First-principles data

Within r2SCAN+rVV10, a Cl atom (in Cl3Ti; bonded to Ti; accepting an H bond from S; one of 3 alike) of the adsorbed product of the step S-H* + TiCl4 → S-TiCl3* + HCl on SH- and H-passivated Ge(100)-2×1 (one of each per dimer, SH lining one side of the row and H the other) (surface coverage 0.78 nm⁻²) (remark: the product may have lower forms) is found to have a Cl–Ti bond length of 2.21 angstrom, an acceptor···H separation in the H bond accepted from S–H of 2.59 angstrom and a vertical distance above the highest heavy atom of the adsorbate-free surface of 1.2 angstrom.